{"compound": "InGaSb2", "space_group": "P-4m2", "system": "3 + 3 superlattice", "method": "SOGGA", "cell volume per atom [Å^3/atom]": 31.3}
{"compound": "CdZn4O5", "space_group": "R3m", "system": "+3% biaxial strain in the (0001) plane, other dimensions held", "method": "DFT-PBEsol", "minimum optical phonon frequency ω_min at the Γ point (imaginary modes negative) [cm^-1]": 43.79}
{"compound": "Co2TiSi2", "space_group": "I4/mmm", "method": "AM05", "cell volume per atom [Å^3/atom]": 12.4}
{"compound": "Fe2SiGe", "space_group": "P4/mmm", "method": "DFT-r2SCAN", "cell volume per atom [Å^3/atom]": 10.9}
{"compound": "Lu4PAsBi2", "space_group": "P2/m", "method": "DFT-r2SCAN", "average nearest-neighbor distance at the 6-coordinate Lu site [Å]": 2.949}
{"compound": "VRuPtAu", "space_group": "Pmmm", "system": "+3% biaxial strain in the (100) plane", "method": "SOGGA", "mean density of states in a window of roughly ±0.2 eV centred on E_F [states/eV per atom]": 0.973, "average v_F [10⁵ m/s]": 2.717, "spin polarization around the Fermi energy [%]": 46.99, "maximum site-projected spin moment [μB]": 0.783, "total energy per atom referenced to zero strain [meV atom⁻¹]": 24.52, "mean biaxial stress (tension positive) [GPa]": 8.732}
{"compound": "Cs2KYCl6", "space_group": "Fm-3m", "method": "optB88-vdW", "enthalpy of formation [eV atom⁻¹]": -2.49}
{"compound": "WC-type TaC", "space_group": "P-6m2", "method": "DFT-HSE06", "remark": "without LO-TO splitting", "highest-frequency Γ mode without LO–TO splitting [cm^-1]": 512}
{"compound": "Al2Si2S3O3", "space_group": "P1", "method": "SevenNet-0 (machine-learned potential)", "B_0 [GPa]": 66}
{"compound": "potassium hydrogen sulfide", "space_group": "P21/m", "method": "HSEsol", "computed band-gap energy [eV]": 4.37}
{"compound": "BaNiGa", "space_group": "P63/mmc", "method": "r2SCAN+rVV10", "enthalpy of formation [eV atom⁻¹]": -0.22}
{"compound": "Cu2CdSiS2Se2", "space_group": "Fmm2", "system": "at 1 GPa", "method": "DFT-PBEsol", "computed minimum direct energy gap [eV]": 0.781}
{"compound": "RbNa2AgO2", "space_group": "Pnnm", "method": "DFT-r2SCAN", "average electron effective mass [m0]": 0.85}
{"compound": "AlBNP", "space_group": "Pmc21", "system": "+2% biaxial strain in the (001) plane", "method": "DFT-PBEsol", "total energy per atom referenced to zero strain [meV atom⁻¹]": 9.237, "mean biaxial stress (tension positive) [GPa]": 6.190}
{"compound": "Ge2BiAsSe5", "space_group": "Cm", "method": "DFT-PBEsol", "cell volume per atom [Å^3/atom]": 24.8}
{"compound": "ZnAl4Sb4S", "space_group": "R3m", "method": "DFT-HSE06", "enthalpy of formation [eV atom⁻¹]": -0.39}
{"compound": "ZrGa2", "space_group": "Cmcm", "method": "DFT-r2SCAN", "mean density of states in a window of roughly ±0.2 eV centred on E_F [states/eV per atom]": 0.531}
{"compound": "In3AlPAs3", "space_group": "Pmm2", "system": "at 1 GPa", "method": "DFT-HSE06", "longest P bond length in the first coordination shell [Å]": 2.560, "ΔV/V_0 [%]": -1.473}
{"compound": "Ca3Sn2PbTe6", "space_group": "C2/m", "system": "+0.5% biaxial strain in the (001) plane", "method": "PET-OMAD-S (machine-learned potential)", "remark": "without LO-TO splitting", "highest-frequency Γ mode without LO–TO splitting [cm^-1]": 164}
{"compound": "Al2Si2SO5", "space_group": "Cm", "method": "DFT-HSE06", "cell volume per atom [Å^3/atom]": 11.7}
{"compound": "InGa3N3As", "space_group": "Cm", "method": "HISS", "cell volume per atom [Å^3/atom]": 14.4}
{"compound": "Sc2NbSi2", "space_group": "P4/mbm", "method": "DFT (LDA)", "cell volume per atom [Å^3/atom]": 17.0}
{"compound": "Mg5Y", "space_group": "Cmmm", "system": "+2.4% shear strain between [001] and [100]", "method": "DFT-r2SCAN", "remark": "without LO-TO splitting", "highest-frequency Γ mode without LO–TO splitting [cm^-1]": 245}
{"compound": "CaGeTe2", "space_group": "R-3m", "system": "at 2 GPa", "method": "DFT-PBEsol", "minimum optical phonon frequency ω_min at the Γ point (imaginary modes negative) [cm^-1]": 89.07, "⟨ε_∞⟩": 14.07, "orientationally averaged refractive index in the long-wavelength limit": 3.751}
{"compound": "W2SeS2Te", "space_group": "Cm", "system": "-0.5% uniaxial strain along [001]", "method": "r2SCAN+rVV10", "cell volume per atom [Å^3/atom]": 20.7}
{"compound": "Cs2SbOF5", "space_group": "I4mm", "method": "DFT-PBEsol", "minimum optical phonon frequency ω_min at the Γ point (imaginary modes negative) [cm^-1]": 27.93, "⟨ε_∞⟩": 2.225, "orientationally averaged refractive index in the long-wavelength limit": 1.492, "birefringence (n_e − n_o)": 0.013}
{"compound": "Ba2ZrSnO6", "space_group": "Fm-3m", "system": "at 6 GPa", "method": "PET-MAD-S 1.6+D3(BJ) (machine-learned potential)", "cell volume per atom [Å^3/atom]": 13.9}
{"compound": "SnPtS4", "space_group": "P-3m1", "system": "at 0.5 GPa", "method": "HSE06+D3(BJ)", "computed band-gap energy [eV]": 1.54}
{"compound": "HfTiNbCu", "space_group": "P4mm", "system": "on the lattice of HfTiNbAu", "method": "DFT-PBEsol", "in-plane ρλ product [10⁻¹⁶ Ω m²]": 6.900, "ρ_0λ along c [10⁻¹⁶ Ω m²]": 12.55}
{"compound": "Cd2MgSeTe2", "space_group": "C2", "method": "DFT-r2SCAN", "theoretical density [g/cc]": 5.791, "mean nearest-neighbor separation [Å]": 2.765, "cell parameter a [Å]": 7.538, "cell parameter along the b axis [Å]": 4.318, "cell parameter along the c axis [Å]": 10.30, "lattice parameter β (conventional cell) [degrees]": 94.22}
{"compound": "La3YTeSe3At4", "space_group": "Cm", "method": "PET-MAD-S 1.6+D3(BJ) (machine-learned potential)", "B_0 [GPa]": 19}
{"compound": "Cs2Cd3Zr2S8", "space_group": "P-1", "method": "DFT-r2SCAN", "remark": "without LO-TO splitting", "highest-frequency Γ mode without LO–TO splitting [cm^-1]": 394}